Calculated properties

1. Nb3Ir intermetallic in Pm-3n, Lu(Nb) center, 1 in 24: HSEsol density of states within about 0.4 eV of the Fermi energy 0.450 states/eV per atom
2. Sc5Pt4Ga intermetallic in P4/mmm, Hg(Ga) center, 1 in 4: N12 (remark: doubtful: it includes the strain energy of another functional's geometry) substitution energy E_sub 0.75 eV
3. InAl3As3Sb in Cm: r²SCAN+D3(BJ) average electron effective mass 0.11 m_e
4. CaPd2Sn intermetallic in Pmmn, (010) facet, 10.2 Å film: r2SCAN meta-GGA surface formation energy 1.12 J/m2
5. LaYNiCu intermetallic in Amm2, (010) facet, 11.3 Å film: r²SCAN+rVV10 vacuum work function 3.22 eV
6. RuIr2Co in I-4m2: PET-OMat-S (machine-learned potential) heat of formation 0.03 eV/atom
7. strontium zinc antimonide SrZnSb2 in I4/mmm, neutral Zn(Sb) center (8-fold site), 40-atom cell: r2SCAN meta-GGA average outward displacement of the defect's nearest neighbors -0.086 Å, maximum atomic displacement in the host lattice 0.379 Å
8. tantalum carbide Ta3C2 in R-3c, (10-11) facet, 9.0 Å film: MS-B86bl (remark: doubtful: it includes the strain energy of another functional's geometry) surface formation energy 3.32 J/m2
9. MgY2Au intermetallic, (110) surface slab, about 8 Å thick, with Hg for the outermost Au: GGA-PBEsol avg. NN distance rNN 3.110 Å, thickness between the outermost atoms 5.379 Å, nearest-neighbour distance from a substitution site to the rest of the slab 3.090 Å
10. MgTi3Co4 intermetallic in R-3m, neutral V(Ti) center (8-fold site), 32-atom cell: PBEsol+DMFT largest long-lived d-shell local moment in the paramagnetic state 0.315 μ_B, instantaneous d-shell moment (maximum over sites) 1.627 μ_B
11. TaMo15 intermetallic in Pm-3m, W(Mo) center (site 2 of 4), 1 in 30: SOGGA (remark: doubtful: it includes the strain energy of another functional's geometry) substitution energy E_sub -0.01 eV
12. Ru2PtNiAl4 intermetallic in P4mm, In(Ru) center (14-fold site), 1 in 8: r²SCAN+rVV10 substitution energy E_sub 1.74 eV
13. zirconium aluminum nitride Zr6AlN in R-3: vdW-DF-C09 density of states within about 0.2 eV of the Fermi energy 0.958 states/eV per atom
14. wadsleyite (Mg2SiO4) in Imma, Ni(Si) center, 1 in 4: r2SCAN meta-GGA total spin magnetic moment of the cell 4 μ_B, maximum spin magnetic moment on a single atom 2.044 μ_B
15. magnesium cadmium zinc telluride MgCd2Zn3Te6 in Pm: HSE06 hybrid DFT calculated largest gap near EF 1.897 eV, calculated energy separation between the highest filled and lowest empty states 1.897 eV
16. Mo5Ag intermetallic in P2/m, (100) facet, 8.0 Å film: HISS (remark: doubtful: it includes the strain energy of another functional's geometry) surface formation energy 3.13 J/m2
17. Fr2Zn2Te3 in C2/m, (010) surface, 4.5 Å film: GGA-PBEsol (remark: doubtful: the cells may differ in a second way, such as a distortion that only some of them made, so their differences needn't come from the stated change) E_vac − E_CBM 2.31 eV
18. W2SeTe3 in Cm: r²SCAN+rVV10 unit-cell edge length a 28.71 Å, b 3.477 Å, c 6.019 Å, mass density 9.368 g/cm³, avg. NN distance rNN 2.628 Å, cell angle beta (conventional cell) 101.9 degrees
19. Ag5Au2 intermetallic in C2/m: GGA-PBEsol density of states within about 0.4 eV of the Fermi energy 0.260 states/eV per atom
20. In5AlN4As2 in P3m1, Pb substituting for In (site 1 of 5), 1 in 15: HSE06 hybrid DFT (remark: doubtful: it includes the strain energy of another functional's geometry) substitution energy E_sub 1.00 eV
21. LaRhAsF in P4/nmm, (101) facet, 7.3 Å film: r2SCAN meta-GGA avg. NN distance rNN 2.430 Å, separation of the film's two opposite outermost atomic planes 6.297 Å, shortest interatomic contact 2.378 Å
22. titanium niobium germanide TiNbGe in I4/mmm, W(Nb) center, 1 in 10: HSE06 hybrid DFT density of states within about 0.4 eV of the Fermi energy 0.403 states/eV per atom
23. TaNb3Pt8 intermetallic in Immm: PET-OMat-S (machine-learned potential) (remark: doubtful: the cell and its end members may not have kept one structure) TaPt2–NbPt2 mixing energy (I4/mmm endmembers as reference) -0.820 meV atom⁻¹
24. InGa4Al intermetallic in C2/m: BEEF-vdW (remark: doubtful) density of states within about 0.2 eV of the Fermi energy 0.395 states/eV per atom